First-principles data

hexagonal Au5 Mn1 [#189], at a pressure of 3 GPa / MACE-MPA-0 (machine-learned potential) / mean atomic volume 17 Å^3/atom
Ta3NbGa2B2 [Cm] / DFT (PBEsol) / bulk modulus K 180 GPa
half-Heusler MnCoTe, +1.5% axial strain in the [111] direction / DFT (PBEsol) / net spin moment 1.3 μB per atom
tetragonal Al2 Au2 Cu1 Sc2 Zn1 [#115] / PET-MAD-S 1.6 (machine-learned potential) / E_f -0.6 eV atom⁻¹